Calculated properties

rSCAN run on TiO₂ [P3₁21, #152] finished: calculated minimum direct band gap = 3.985 eV; vs experiment: TiO2 (anatase, I41/amd): smallest direct gap 3.5 eV